Computed values

| crystal | system | theory | distance from the Ru atom to its nearest neighbour, S (charge +6) [Å] | distance from the Ru atom to its nearest neighbour, S (charge +3) [Å] | distance from the Ru atom to its nearest neighbour, S (charge +2) [Å] | distance from the Ru atom to its nearest neighbour, S (charge -2) [Å] | distance from the Ru atom to its nearest neighbour, S (charge -4) [Å] |
|---|---|---|---|---|---|---|---|
| stibnite Sb2S3 | ruthenium interstitial | DD-RSH-CAM | 2.17 | 2.42 | 2.45 | 2.31 | 2.24 |